| compound | symmetry | system | theory | Bader charge of the Gd atom (defect charge +1) [e] |
|---|---|---|---|---|
| ordered Mg0.5Zn0.5Se | P-4m2 | substitutional Gd on the Mg site, atomically ordered alloy | r²SCAN+rVV10 | 1.85 |